Crystal  System  Method  Remark  Result
a-SiO2 (4.1 OH/nm²)  trichloro(cyclopentadienyl)hafnium adsorbed on a full inhibitor layer of (dimethylamino)trimethylsilane (bound by SiMe3(NMe2) + H* → SiC3H9* + C2H7N; 2.8 per nm²), surface cell area 1.45 nm², p = 10 Pa  transition-state theory on optB88-vdW//r2SCAN+rVV10  not checked against measurements; one patch of a glass that a learned potential made; the slab has a lower form; with estimated vibrations  log10 of the equilibrium fractional coverage by the intact molecule, ignoring reactions (250 °C) -7.4
bare TiN(100) surface  MoCl5 adsorbed on a full inhibitor layer of acetylacetone (enol) (bound by Hacac → C5H7O2* + ½ H2; 3.4 per nm²), surface cell area 1.78 nm², p = 10 Pa  transition-state theory on r2SCAN+rVV10  not checked against measurements; each molecule is taken to wait as the bound ion; the adsorbed precursor is ionized, so this holds only at about one per cell; with estimated vibrations  log10 of the equilibrium fractional coverage by the intact molecule, ignoring reactions (400 °C) 0.0
a-Si3N4 slab terminated by NH2 (4.3 nm⁻²) and NH (4.3 nm⁻²)  bis(cyclopentadienyl)dimethylhafnium adsorbed on a full inhibitor layer of acetic acid (bound by AcOH + NH2* → C2H3O2* + NH3; 4.3 per nm²), less one molecule per cell,, surface cell area 1.16 nm², p = 10 Pa  transition-state theory on optB88-vdW//r2SCAN+rVV10  not checked against measurements; one patch of a glass that a learned potential made; the slab has a lower form; with estimated vibrations  log10 of the equilibrium fractional coverage by the intact molecule, ignoring reactions (250 °C) -3.9
clean Ru(0001) surface  bis(2,4-dimethylpentadienyl)ruthenium adsorbed on a full inhibitor layer of acetic acid (bound by AcOH → C2H3O2* + ½ H2; 7.6 per nm²), surface cell area 1.57 nm², p = 10 Pa  transition-state theory on optB88-vdW//r2SCAN+rVV10  not checked against measurements; with estimated vibrations  log10 of the equilibrium fractional coverage by the intact molecule, ignoring reactions (250 °C) -9.5
a-HfO2 (6.7 OH/nm²)  tricarbonyl(trimethylenemethane)ruthenium adsorbed on a full inhibitor layer of acetic acid (bound by AcOH + OH* → C2H3O2* + H2O; 6.7 per nm²), surface cell area 1.19 nm², p = 10 Pa  transition-state theory on optB88-vdW//r2SCAN+rVV10  not checked against measurements; one patch of a glass that a learned potential made; with estimated vibrations  log10 of the equilibrium fractional coverage by the intact molecule, ignoring reactions (250 °C) -6.6
clean W(110) surface  Mo(CO)6 adsorbed on a full inhibitor layer of benzaldehyde (bound by benzaldehyde → C7H5O* + ½ H2; 2.0 per nm²), surface cell area 1.48 nm², p = 10 Pa  transition-state theory on rev-vdW-DF2//r2SCAN+rVV10  not checked against measurements; with estimated vibrations  log10 of the equilibrium fractional coverage by the intact molecule, ignoring reactions (250 °C) -11.5
a-TiO2 (4.1 OH/nm²) after the reaction O-H* + Ru(EtCp)2 → O-Ru(EtCp)* + EtCpH  H2 adsorbed, surface cell area 1.46 nm², p = 10 Pa  transition-state theory on rev-vdW-DF2//r2SCAN+rVV10  not checked against measurements; includes a rearrangement of the surface; one patch of a glass that a learned potential made; the adsorbed molecule has a nearly broken bond  log10 of the equilibrium fractional coverage by the intact molecule, ignoring reactions (250 °C) -9.1
clean Cu(111) surface  bis(cyclopentadienyl)ruthenium adsorbed on a full inhibitor layer of acetylacetone (enol) (bound by Hacac → C5H7O2* + ½ H2; 2.7 per nm²), surface cell area 1.48 nm², p = 10 Pa  transition-state theory on r2SCAN+rVV10  not checked against measurements; the inhibitors move aside, over an unknown barrier; with estimated vibrations  log10 of the equilibrium fractional coverage by the intact molecule, ignoring reactions (250 °C) -7.6
a-Al2O3 (7.2 OH/nm²)  butyl(dimethylamino)dimethylsilane adsorbed, surface cell area 2.22 nm², p = 10 Pa  transition-state theory on ωB97M-V//r2SCAN+rVV10  not checked against measurements; one patch of a glass that a learned potential made; the slab has a lower form  log10 of the equilibrium fractional coverage by the intact molecule, ignoring reactions (250 °C) -3.1